Q: What does GGA-PBE give for a 2D form of In4TeSe2S?
A: The direction-averaged hole mass mh (harmonic mean) is 0.262 m0.